formula & case & method & Wiberg bond order from Y to the ligand's sulfuryl O & WBI_min(Y–OH2) & max Wiberg BO for Y–aqua bonds \\
\hline
[Y(HSO$_{4}$)(H$_{2}$O)$_{8}$]²⁺ in aqueous solution & tricapped trigonal prismatic, singlet, ligand bound by 1 sulfuryl O, protonated at sulfuryl O; ligand, in any protonation state: sulfate & ωB97M-V/SMD//B3LYP-D4 with no outer waters & 0.31 & 0.24 & 0.33 \\